When MoRu6Co in Cmm2 is calculated with MACE-MPA-0 (machine-learned potential), the volume is 13.8 Å^3/atom.
We ran PET-OMat-S (machine-learned potential) on Pb2Sn2HgS5 in Cm (+1.5% (001) biaxial strain) and found that its volume is 27.0 Å^3/atom.
We ran r2SCAN meta-GGA on Sn2GeTe3 in C2/c and found that its volume is 30.4 Å^3/atom.
We ran MACE-MPA-0 (machine-learned potential) on SiZr2N in Immm and found that its volume is 15.7 Å^3/atom.